Computed values

We ran DFT (r2SCAN) on a Ga atom (bonded to 4 O; 2.98 Å from the defect) at interstitial H (charge -1; as H on metal; nearest metals Zn at 1.6 Å, Ga at 1.7 Å, Ga at 3.0 Å, Ga at 3.1 Å and Ga at 3.6 Å) in amorphous oxide of Ga and Zn in the atomic ratio 5:1 (remark: such values missed their lab check; a learned potential made the glass; usually not the lowest form at this charge; the sign means little, as η is near 1) and found that its quadrupole coupling C_Q of ⁷¹Ga is -18.9 MHz and its field-gradient asymmetry η is 0.95. We ran HSE06 on r2SCAN geometries on a Ga atom (neighbours O at 1.83, 1.84 and 1.95 Å; H at 1.52 Å; nearest metal In at 3.11 Å; 1.52 Å from the defect) at an O vacancy holding two H (charge 0; as two H on metals; the missing O was bonded to 2 In and 2 Ga; nearest metals Ga at 2.2 Å, In at 2.3 Å, In at 2.4 Å, Ga at 2.5 Å and In at 3.4 Å) in a-InGaZnO (In:Ga:Zn = 2:3:1) (remark: such values missed their lab check; a learned potential made the glass; the sign means little, as η is near 1) and found that its quadrupole coupling C_Q of ⁷¹Ga is 29.2 MHz and its field-gradient asymmetry η is 0.88. We ran LAK on r2SCAN geometries on a Ga atom (bonded to 4 O; 3.67 Å from the defect) at interstitial H (charge -1; as H on metal; nearest metals Ga at 1.5 Å, In at 2.7 Å, Ga at 2.8 Å, Ga at 3.5 Å and Ga at 3.6 Å) in amorphous oxide of In and Ga in the atomic ratio 1:2 (remark: such values missed their lab check; a learned potential made the glass; usually not the lowest form at this charge; includes a lasting rearrangement of the glass) and found that its quadrupole coupling C_Q of ⁷¹Ga is -14.4 MHz. We ran LAK on r2SCAN geometries on a Ga atom (bonded to 5 O; 3.91 Å from the defect) at an O vacancy (charge 0; the missing O was bonded to 1 In and 3 Ga; nearest metals Ga at 1.5 Å, Ga at 2.0 Å, Ga at 2.4 Å, In at 2.5 Å and Ga at 3.2 Å) in a-InGaZnO (In:Ga:Zn = 1:4:1) (remark: such values missed their lab check; a learned potential made the glass) and found that its quadrupole coupling C_Q of ⁷¹Ga is -15.6 MHz. We ran LAK on r2SCAN geometries on a Ga atom (bonded to 4 O; 3.50 Å from the defect) at interstitial H (charge -1; as H on metal; nearest metals Zn at 1.6 Å, Zn at 1.9 Å, Zn at 2.7 Å, Ga at 2.9 Å and Zn at 3.3 Å) in a-InGaZnO (In:Ga:Zn = 1:3:6) (remark: such values missed their lab check; a learned potential made the glass; usually not the lowest form at this charge; includes a lasting rearrangement of the glass) and found that its quadrupole coupling C_Q of ⁷¹Ga is 16.9 MHz. We ran r2SCAN with semicore states on a Ga atom (bonded to 4 O at 1.80 to 1.87 Å) (the higher in coupling of 2 such) in amorphous oxide of Ga and Zn in the atomic ratio 1:1 (melt-quench model no. 7, without defects) (remark: such values missed their lab check; a learned potential made the glass) and found that its quadrupole coupling C_Q of ⁷¹Ga is -12.8 MHz. We ran HSE06 on r2SCAN geometries on a Ga atom (bonded to 6 O; to 5 O without the defect; 2.52 Å from the defect) at interstitial H (charge -1; as a hydroxyl; nearest metals Ga at 2.3 Å, Ga at 2.5 Å, Ga at 2.7 Å, Ga at 2.8 Å and Ga at 3.0 Å) in glassy Ga$_2$O$_3$ (remark: such values missed their lab check; a learned potential made the glass; metals trap two of the electrons; includes a lasting rearrangement of the glass; the sign means little, as η is near 1) and found that its quadrupole coupling C_Q of ⁷¹Ga is 17.3 MHz. When a Ga atom (bonded to 4 O and 1 H; to 4 O without the defect; 2.09 Å from the defect) at interstitial H (charge -1; as H on metal; nearest metals In at 1.8 Å, Ga at 2.1 Å, In at 2.7 Å, In at 2.9 Å and In at 3.3 Å) in amorphous In-Ga oxide (In:Ga = 3:1) is calculated with LAK on r2SCAN geometries (remark: such values missed their lab check; a learned potential made the glass; usually not the lowest form at this charge), the quadrupole coupling C_Q of ⁷¹Ga is 16.4 MHz. We ran HSE06 on r2SCAN geometries on a Ga atom (bonded to 4 O; 3.81 Å from the defect) at an O vacancy holding one H (charge -1; as H on metal; the missing O was bonded to 2 In, 1 Ga and 1 Zn; nearest metals Zn at 1.9 Å, In at 2.3 Å, In at 2.3 Å, Ga at 2.5 Å and In at 3.4 Å) in amorphous In-Ga-Zn oxide (In:Ga:Zn = 1:2:1) (remark: such values missed their lab check; a learned potential made the glass; it may ionize in a larger cell; metals trap two of the electrons, and in HSE06 such forms are almost never as stable as charge +1) and found that its quadrupole coupling C_Q of ⁷¹Ga is 13.2 MHz. When a Ga atom (bonded to 4 O; 3.20 Å from the defect) at an O vacancy holding two H (charge +2; as one H on metal and a hydroxyl; the missing O was bonded to 1 Ga and 3 Zn; nearest metals Ga at 1.8 Å, Zn at 1.9 Å, Zn at 2.5 Å, Ga at 3.2 Å and Zn at 3.2 Å) in amorphous Ga-Zn oxide (Ga:Zn = 1:5) is calculated with DFT (r2SCAN) (remark: such values missed their lab check; a learned potential made the glass), the quadrupole coupling C_Q of ⁷¹Ga is 26.0 MHz and the field-gradient asymmetry η is 0.30. We ran LAK on r2SCAN geometries on a Ga atom (bonded to 4 O at 1.84 to 1.87 Å) in amorphous oxide of In and Ga in the atomic ratio 1:5 (melt-quench model no. 7, without defects) (remark: such values missed their lab check; a learned potential made the glass) and found that its quadrupole coupling C_Q of ⁷¹Ga is -10.8 MHz. We ran LAK on r2SCAN geometries on a Ga atom (bonded to 4 O; 3.31 Å from the defect) at an O vacancy (charge 0; the missing O was bonded to 3 Ga; nearest metals Ga at 1.4 Å, Ga at 2.2 Å, Ga at 2.8 Å, Zn at 3.3 Å and Ga at 3.3 Å) in amorphous oxide of Ga and Zn in the atomic ratio 2:1 (remark: such values missed their lab check; a learned potential made the glass) and found that its quadrupole coupling C_Q of ⁷¹Ga is -13.6 MHz. When a Ga atom (bonded to 4 O; to 5 O without the defect; 2.36 Å from the defect) at an O vacancy holding two H (charge +2; as one H on metal and a hydroxyl; the missing O was bonded to 3 In and 1 Ga; nearest metals In at 2.1 Å, In at 2.2 Å, Ga at 2.4 Å, In at 2.4 Å and Ga at 3.7 Å) in a-InGaZnO (In:Ga:Zn = 3:2:1) is calculated with HSE06 on r2SCAN geometries (remark: such values missed their lab check; a learned potential made the glass), the quadrupole coupling C_Q of ⁷¹Ga is 18.2 MHz. When a Ga atom (bonded to 5 O; 3.17 Å from the defect) at an O vacancy (charge +2; the missing O was bonded to 1 In and 2 Ga; nearest metals Ga at 1.7 Å, Ga at 1.8 Å, In at 2.1 Å, Ga at 2.9 Å and Ga at 3.2 Å) in amorphous In-Ga oxide (In:Ga = 1:1) is calculated with DFT (r2SCAN) (remark: such values missed their lab check; a learned potential made the glass; includes a lasting rearrangement of the glass; the sign means little, as η is near 1), the quadrupole coupling C_Q of ⁷¹Ga is -12.4 MHz and the field-gradient asymmetry η is 0.96. When a Ga atom (bonded to 4 O at 1.83 to 1.92 Å) in amorphous oxide of Ga and Zn in the atomic ratio 1:2 (melt-quench model no. 3, without defects) is calculated with LAK on r2SCAN geometries (remark: such values missed their lab check; a learned potential made the glass), the quadrupole coupling C_Q of ⁷¹Ga is 11.4 MHz.